A 2D sheet of PdSnSe3 [P21/m, No. 11] (1-layer slab) was studied in DFT-LDA, where its electron work function equals 5.30 eV.

Within HSE06 hybrid DFT, the ZrTaW2C4 (001) surface [P21/m, No. 11] (9.0-Å-thick slab) is found to have an electron work function of 3.22 eV.

A (100) film of Ir4Al (about 9 Å thick ({310} on the underlying cubic axes), with Cu for the outermost Ir) was studied in HSE12s, where its electron work function equals 4.74 eV.

the Ba4Sr2Ca3 (010) surface [C2/m, No. 12] (4.7-Å-thick slab) was studied in DFT (PBEsol), where its electron work function equals 2.41 eV.

the SrNi2In2 (110) surface [C2/m, No. 12] (11.4-Å-thick slab) was studied in r2SCAN+rVV10, where its electron work function equals 4.09 eV.

Within r2SCAN meta-GGA, a (100) thin film of LaAu2ZnAl (film thickness ~8 Å) is found to have an electron work function of 3.77 eV.

the Sc2S (110) surface [P4/nmm, No. 129] (10.2-Å-thick slab) was studied in HSE06 hybrid DFT, where its electron work function equals 3.02 eV.

the Ba2PtPd (100) surface [P21/m, No. 11] (5.7-Å-thick slab) was studied in DFT (PBEsol), where its electron work function equals 1.85 eV.

Within DFT (PBEsol), the (10-10) surface of LiInSe2 [R-3m] (7.9 Å film) is found to have an electron work function of 5.23 eV.

Within DFT (PBEsol), the Tm2Ni2Al (010) surface [Immm, No. 71] (5.3-Å-thick slab) is found to have an electron work function of 3.70 eV.

A (010) thin film of Co5Pt6Cu (approximately 11 Å in thickness, {110}-oriented in the parent tetragonal frame, iridium in place of the outermost cobalt) was studied in r2SCAN meta-GGA (remark: doubtful), where its electron work function equals 5.65 eV.

the LiCu2Si (110) surface [Fm-3m, No. 225] (8.0-Å-thick slab) was studied in rMS-RPBEl, where its electron work function equals 3.82 eV.

Within DFT (PBEsol), the RuNiSi (100) surface [Pnma, No. 62] (8.2-Å-thick slab) is found to have an electron work function of 4.42 eV.

Within r2SCAN meta-GGA, the (001) surface of TaW2 [C2/m] (12.1 Å film) is found to have an electron work function of 3.79 eV.

the Co3AlSi5 (100) surface [C2/c, No. 15] (11.4-Å-thick slab) was studied in DFT (PBEsol), where its electron work function equals 4.96 eV.

the CaRhSiN (100) surface [P4/nmm, No. 129] (3.9-Å-thick slab) was studied in GAM (remark: doubtful), where its electron work function equals 3.39 eV.

Within HSE06 hybrid DFT, the Pt3Cu4 (11-20) surface [R3m, No. 160] (6.7-Å-thick slab) is found to have an electron work function of 4.62 eV.

Within r2SCAN+D3(BJ)-ATM, a neutral tin-site vacancy in a sheet of Cu2SnCl6 (supercell size: 36 atoms) is found to have an electron work function of 6.20 eV.

Within MS-B86bl, a (001) thin film of BaSnCuSe3 (thickness ≈ 9 Å, indices referred to the ordered cell) is found to have an electron work function of 4.58 eV.

The (110) surface of Hf2ZrTaSi2 [Fmm2] (8.9 Å film) was studied in SOGGA, where its electron work function equals 3.66 eV.

the NbAuAl (11-20) surface [P63/mmc, No. 194] (6.6-Å-thick slab) was studied in r2SCAN meta-GGA, where its electron work function equals 4.69 eV.

the Fe8Co2Si (001) surface [C2/m, No. 12] (11.9-Å-thick slab) was studied in DFT (PBEsol), where its electron work function equals 4.27 eV.

The (100) surface of Fe5Co4Ge [C2/m] (5.7 Å film) was studied in r2SCAN meta-GGA, where its electron work function equals 4.28 eV.

Within v2-sregTM, a (101) thin film of CuGa2Te4 (thickness ≈ 10 Å, indices referred to the ordered cell) is found to have an electron work function of 5.15 eV.

the Y2Cu2Ga (100) surface [Cmmm, No. 65] (8.1-Å-thick slab) was studied in SG4, where its electron work function equals 3.39 eV.

The (110) surface of Au [C2/m] (9.9 Å film) was studied in vdW-DF-cx (remark: doubtful), where its electron work function equals 5.41 eV. In experiments on Au (fcc, Fm-3m), the work function is 5.2 eV (single crystal, (110) face).

The (110) surface of AgSbTe2 [Fd-3m] (15.0 Å film) was studied in r2SCAN meta-GGA (remark: doubtful: the k-mesh, or the interpolation on it, may be too coarse), where its electron work function equals 4.32 eV.

the Ti6CN2O3 (100) surface [C2/m, No. 12] (19.1-Å-thick slab) was studied in HSE06 hybrid DFT, where its electron work function equals 2.06 eV.

Within DFT (PBEsol), the BaAgCuSb2 (100) surface [P4/nmm, No. 129] (7.1-Å-thick slab) is found to have an electron work function of 3.97 eV.

Within PBEsol+D3(BJ)-ATM, the UCu2P2 (11-20) surface [P-3m1, No. 164] (7.7-Å-thick slab) is found to have an electron work function of 3.80 eV.

Within DFT (PBEsol), the MnFe2Co3 (101) surface [P4/mmm, No. 123] (10.7-Å-thick slab) is found to have an electron work function of 4.20 eV.

the Ni2AuZn (100) surface [Pmmn, No. 59] (4.2-Å-thick slab) was studied in DFT (PBEsol), where its electron work function equals 5.05 eV.